First-principles data

## Mn<sub>3</sub>N<sub>2</sub> (manganese(II) nitride) (I4/mmm)
HSE06 hybrid DFT results
remark: not the ground state
total magnetic moment per atom: 1.9 μB/atom

## MnFe3PtNi (Pm)
DFT (PBEsol) results
density of states within about 0.2 eV of the Fermi energy: 1.267 states/eV per atom
DOS spin polarization near E<sub>F</sub>: 16.35 %
largest single-site spin moment (m<sub>max</sub>): 2.498 μB

## CrAgLiO<sub>4</sub> (I-4), +3.6% uniaxial strain along [001], other dimensions held
r2SCAN meta-GGA results
strong-absorption onset (α = 10 μm⁻¹): 2.019 eV
reflectance at 589 nm: 28.16 %
index of refraction at 589 nm: 3.086
extinction coefficient k at 589 nm: 0.699
index of refraction at 193 nm: 1.776
extinction coefficient k at 193 nm: 0.870

## AlSr<sub>3</sub> (P4/mmm)
HSE12s results
density of states within about 0.2 eV of the Fermi energy: 0.687 states/eV per atom
average band velocity magnitude at E<sub>F</sub>: 3.783 10⁵ m/s
VRH shear modulus G: 11.87 GPa
VRH-averaged elastic modulus E: 28.98 GPa
elastic stiffness constant C<sub>11</sub>: 32.82 GPa
elastic stiffness constant C<sub>12</sub>: 9.97 GPa

## C2H4N2Te2 (P21/c), on the lattice of C2H4N2Se2
rVV10 results
m<sub>e</sub>*: 0.89 m_0

## PbGe<sub>7</sub> (P-4m2)
WC results
density of states within about 0.2 eV of the Fermi energy: 0.100 states/eV per atom

## MoO<sub>3</sub> (molybdic oxide) (P-42<sub>1</sub>m)
DFT-LDA results
calculated bandgap energy: 1.0 eV
experiment: MoO3 (Pnma): optical gap 3.05 eV (approximate)

## PdGe (F-43m)
r2SCAN meta-GGA results
formation energy: 0.0 eV per atom